- a free-standing (111) film of 5 cation layers cut from polar orthorhombic (Pca21) ZrO2, polar axis c, with 1 NH3 taken up on each face per 46 Å² cell: r²SCAN+rVV10 (remark: not checked against measurements) cation interlayer distance d_1,2, counted from the positive polar face 2.926 Å, cation interlayer distance d_2,3, counted from the positive polar face 2.988 Å, cation interlayer distance d_3,4, counted from the positive polar face 2.988 Å, cation interlayer distance d_4,5, counted from the positive polar face 2.974 Å
- Pca2_1 Hf0.5Zr0.5O2 (101) slab in vacuum (8 cation layers), polar axis: c, cation order: alternating Hf/Zr planes, in-plane lattice: relaxed, areas: as cut, adsorbates: none, face labels: by as-cut polarization: r²SCAN+rVV10 (remark: not checked against measurements; the film left that phase as it relaxed, and what it became depends on the search) cation interlayer distance d_1,2, counted from the positive polar face 1.795 Å, cation interlayer distance d_2,3, counted from the positive polar face 1.977 Å, cation interlayer distance d_3,4, counted from the positive polar face 1.992 Å, cation interlayer distance d_4,5, counted from the positive polar face 1.951 Å, cation interlayer distance d_5,6, counted from the positive polar face 1.997 Å, cation interlayer distance d_6,7, counted from the positive polar face 1.953 Å
- a free-standing (-101) film of 8 cation layers cut from monoclinic (P21/c) HfO2, with 1 HF taken up on each face per 35 Å² cell: r²SCAN+rVV10 (remark: not checked against measurements) interlayer spacing between cation layers 1 and 2 (numbered from the surface, averaged over both faces) 1.857 Å, interlayer spacing between cation layers 2 and 3 (numbered from the surface, averaged over both faces) 2.040 Å, interlayer spacing between cation layers 3 and 4 (numbered from the surface, averaged over both faces) 1.976 Å, interlayer spacing between cation layers 4 and 5 (numbered from the surface, averaged over both faces) 1.968 Å